Crystal & Space group & Method & DOS at the Fermi level [per eV per atom] \\
\hline
ScCu6Au6 & Immm, #71 & r2SCAN & 0.36 \\